Simulation summary

| Formula | Space group | Method | Remark | Formation enthalpy [eV per atom] | experimental value |
|---|---|---|---|---|---|
| ordered InSe$_{0.5}$S$_{0.5}$ | R3m, No. 160 | LDA | - | -0.5 | - |
| Au8S | F-43m | PET-OMAD-S (machine-learned potential) | - | 0.3 | - |
| AlN | Fm-3m, No. 225 | LDA | - | -1.6 | AlN (hexagonal, P63mc): formation enthalpy -318.6 kJ/mol |
| B2 TiPt | Pm-3m | SevenNet-0 (machine-learned potential) | - | -0.9 | - |
| ordered Na$_{0.5}$Li$_{0.5}$Cl | P4/mmm, No. 123 | PBE | - | -1.8 | - |
| GaAl6Sb7 | R3m | MACE-MPA-0+D3(BJ) (machine-learned potential) | - | -0.1 | - |
| ordered CdS$_{0.5}$Se$_{0.25}$Te$_{0.25}$ | Cm, No. 8 | PBE | doubtful: it includes the strain energy of another functional's geometry | -0.5 | - |
| CaZnPt$_{2}$F$_{12}$ | P-1, No. 2 | PBE | - | -2.0 | - |